First-principles data

BiAu2 [Fd-3m, No. 227] by r²SCAN+rVV10 => bulk modulus 119 GPa
CuPd6Sc [Fm-3m, No. 225] by DFT-r2SCAN => bulk modulus 165 GPa
Os6Pa2B [Fm-3m, No. 225] by r²SCAN+rVV10 => bulk modulus 294 GPa
Bi2Sc3Te [P-62m, No. 189] by r²SCAN+rVV10 => bulk modulus 67 GPa
InSc2S [R-3m, No. 166] by DFT-r2SCAN => bulk modulus 81 GPa
Li2GeOS2 [Cmc2_1, No. 36] by DFT-r2SCAN => bulk modulus 38 GPa
Rh2Sc3Y2 [C2/m, No. 12] by DFT-r2SCAN => bulk modulus 69 GPa
InCoZr [Pmma, No. 51] by r²SCAN+rVV10 => bulk modulus 119 GPa
RuGe4 [I4/mcm, No. 140] by DFT-r2SCAN => bulk modulus 91 GPa
GaHf [P4/mmm, No. 123] by r²SCAN+rVV10 => bulk modulus 125 GPa
Cu3Zr3O [Fd-3m, No. 227] by DFT-r2SCAN => bulk modulus 155 GPa
AuLi8 [I4/mmm, No. 139] by DFT-PBEsol => bulk modulus 20 GPa